Calculated properties

1. BeCuAgSnTe4 [I-4, tetragonal]: LAK (remark: doubtful: it includes the strain energy of another functional's geometry) E_mix (ref. BeCu2SnTe4 and BeAg2SnTe4, both I-42m) 4.998 meV per atom